Simulation summary

CoAl in Pm-3m, No. 221, freestanding 2.96 nm (100) film, 21 atomic layers, both faces Al-terminated, 300 K, current along [010], by projection on atomic spheres / PBEsol / share of the ballistic conductance (layer 1 from the top, Al): 1.4 % / share of the ballistic conductance (layer 2 from the top, Co): 12.6 % / share of the ballistic conductance (layer 3 from the top, Al): 0.5 % / share of the ballistic conductance (layer 4 from the top, Co): 10.3 % / share of the ballistic conductance (layer 5 from the top, Al): 0.4 % / share of the ballistic conductance (layer 6 from the top, Co): 8.4 %
ScCp2Cl adsorbed on Sc/Si-terminated ScSi(010) (axes c < a < b) / detailed balance with unit sticking on r²SCAN+rVV10//rev-vdW-DF2 (remark: the same calculation in rev-vdW-DF2 missed its lab check on binding energies) / log10 of the desorption rate constant in s⁻¹ (200 °C): -8.5 / log10 of the desorption rate constant in s⁻¹ (300 °C): -3.8 / log10 of the desorption rate constant in s⁻¹ (400 °C): -0.6
gas-phase dissociative electron attachment e⁻ + Sb(vinyl)3 → Sb(vinyl)2 + C2H3⁻ / ωB97M-V//ωB97X-D3(BJ) (remark: not checked against measurements) / thermochemical threshold energy at 0 K: 2.00 eV
the reaction HCN* → CN* + H* on Ni/Si-terminated NiSi(010) (axes b < a < c) / harmonic transition-state theory on rev-vdW-DF2 (remark: this method missed its lab check on barriers; the surface itself rearranges) / log10 of the forward rate constant in s⁻¹ (200 °C): 2.0 / log10 of the forward rate constant in s⁻¹ (300 °C): 4.0 / log10 of the forward rate constant in s⁻¹ (400 °C): 5.4 / log10 of the backward rate constant in s⁻¹ (300 °C, per site at unit coverages): 4.6 / log10 of the reaction probability per collision from the gas (300 °C): 0.0
ZnO(10-10) (wurtzite, clean surface), Mo atom (in MoO2; bonded to 2 O, and to 3 O of the surface) of the adsorbed product of the step MoO2Cl* → MoO2* + Cl* (earlier: MoO2Cl2 dissociates at its bond to Cl), coverage 0.75 per nm² / PBEsol ΔSCF on r²SCAN+rVV10 geometries (remark: its lab check passed, but had no case like this; its calibration, in a metal, may not carry over; the product may have lower forms; less sure, as electrons probably drifted into a level that the hole pulls down; functionals disagree widely; less sure for a transition metal in a compound) / core-level Mo 3d5/2 binding energy (from the vacuum level of the adsorbate-free surface, calibrated to one measured line): 236.41 eV
Si–H bond cleavage in the silicon cluster model SiH(SiH3)2-H by NH2O⁻ in aqueous solution, 3 further explicit waters, etchant at 1 mol/L, associative path / PBE0-D3(BJ)/SMD//B3LYP-D4 (remark: this method missed its lab check) / Gibbs energy of the reactant complex relative to the separated reactants (25 °C): 27.1 kJ/mol / Gibbs energy of the first transition state relative to the separated reactants (Si-O forms, 25 °C): 28.7 kJ/mol / Gibbs energy of the intermediate relative to the separated reactants (adduct, 25 °C): 14.2 kJ/mol / Gibbs energy of the second transition state relative to the separated reactants (Si-H breaks and H transfer, 25 °C): 70.4 kJ/mol / Gibbs energy of the product complex relative to the separated reactants (25 °C): -31.6 kJ/mol
amorphous InGaZnO4 generated with a cooling rate of 270 K/ps, Ga atom (bonded to 4 O; 2.37 Å from the defect) at interstitial H (charge -1; as a hydroxyl; nearest metals Ga at 2.4 Å, In at 2.5 Å, Zn at 2.6 Å, In at 2.7 Å and Zn at 2.7 Å) / r2SCAN (remark: not checked against measurements; a learned potential made the glass; it may ionize in a larger cell; metals trap two of the electrons, and in HSE06 such forms are almost never as stable as charge +1; includes a lasting rearrangement of the glass; without the cell's charged background, about 0.2 eV higher per unit of positive charge; with the core hole its sign may differ) / initial-state Ga 1s binding-energy shift (relative to its element's mean in the defect-free film): 0.24 eV / initial-state Ga 1s binding-energy shift (relative to the same atom without the defect): 0.43 eV
O-deficient site (V_O) with added H close to the a-SiO2/a-InGaZnO4 interface, 5.6 Å into the amorphous SiO2 from interface 1 / r2SCAN (remark: one site in one model; not checked against measurements) / binding energy (positive if bound) relative to interstitial H 4.1 Å into the amorphous SiO2 (Fermi level at the CBM of amorphous InGaZnO4): 1.16 eV
O-O dimer formed by self-trapped holes (peroxide, defect charge +2) in an amorphous oxide with cation ratio In:Ga:Zn = 1:2:1, on atoms within a few Å of an O site at the top of the valence band, originally bonded to Ga at 1.78 Å, Zn at 1.96 Å, In at 2.02 Å / DD-PBE0 (remark: a learned potential made the glass; not checked against measurements, and a related check on crystals missed; a single hole may be bound too weakly; one site in one model; includes a lasting rearrangement of the glass) / effective correlation energy U: -0.67 eV
B1-phase AlN with Gd occupying 25% of cation sites, stress-free, one quasi-random Al36Gd12N48 cell / LDA (remark: not checked against measurements) / lattice constant a: 4.328 Å
free-standing SnO2(100) thin film (rutile, P42/mnm, 8 cation layers), bare / LDA on r²SCAN+rVV10 geometries (remark: not checked against measurements) / surface energy (mean of both faces): 1.54 J/m² / energy relative to the bulk rutile (P42/mnm) phase: 364.2 meV per cation / magnitude of the difference between its faces' vacuum levels: 0.01 eV
Fe in place of Ti paired with a vacancy of O at the head-to-tail 90° domain wall on (101) in tetragonal PbTiO3, charge +1, defect at (0.5, 0.5, 0.5) and (0.5, 0, 0.5) of the non-polar parent's cell, one defect per 89 Å² of wall / r²SCAN on r²SCAN+rVV10 geometries (remark: not checked against measurements; a lower bound) / barrier for the same area of wall without the defect: 0.047 eV
zinc blende ZnO doped with 41.7% Be on the cation sites, stress-free, one quasi-random Zn28Be20O48 cell / PBEsol (remark: not checked against measurements) / energy relative to the wurtzite phase: -11.3 meV per formula unit
single W adatom on monolayer h-BN / transition-state theory on HSE06//r²SCAN+rVV10 (remark: the same calculation in r2SCAN+rVV10 missed its lab check on barriers; the prefactor is assumed, and may be tenfold off; only a scale, as the barrier is under 3 kT) / rate per path of hopping in the easiest direction (25 °C): 5.1e+12 s⁻¹ / rate per path of hopping in the easiest direction (100 °C): 6.7e+12 s⁻¹ / rate per path of hopping in the easiest direction (250 °C): 9.8e+12 s⁻¹ / rate per path of hopping in the easiest direction (400 °C): 1.3e+13 s⁻¹
gaseous Ta(NEtMe)2, name: bis(ethylmethylamido)tantalum / binary-encounter-Bethe (BEB) theory on Hartree-Fock orbitals with an ωB97M-V threshold (remark: not checked against measurements; Hartree-Fock's electronic state may differ from DFT's) / total electron-impact ionization cross section at 8 eV: 0.879 Å² / total electron-impact ionization cross section at 10 eV: 2.07 Å² / total electron-impact ionization cross section at 12 eV: 3.48 Å² / total electron-impact ionization cross section at 15 eV: 5.89 Å² / total electron-impact ionization cross section at 20 eV: 11.2 Å² / total electron-impact ionization cross section at 30 eV: 19.0 Å²
α-cristobalite SiO2(101) surface with 4.9 single silanol groups per nm², band of the Si-O stretch of OH bonded to Si (mixed with the motion of the slab's own bonds; the higher in wavenumber of 2 such; one mode per cell) at the reacting site after the step Hf-O-H* + ZrCl4 → Hf-O-ZrCl3* + HCl (earlier: HfCl4 binds at O-H and loses Cl as HCl, then H2O replaces the grafted group's Cl with OH, releasing HCl (three times)), 1.6 nm² cell / PBEsol (remark: not checked against measurements; the product may have lower forms) / infrared intensity (per cell, field normal to the surface): 17 km/mol